PET-OMat-S (machine-learned potential) gives MgNb2Rh3 (space group P4/mmm) a cell volume per atom of 15.8 A^3/atom. MACE-MPA-0 (machine-learned potential) predicts that Ga3AlN4 (space group P-43m) (ε_[001] = +0.8%, uniaxial) has a cell volume per atom of 11.4 A^3/atom. PET-OMat-S (machine-learned potential) gives Fe2In3 (space group P-3m1) a cell volume per atom of 19.4 A^3/atom. rVV10 gives Zr2SnSe6 (space group P-3m1) a cell volume per atom of 26.4 A^3/atom.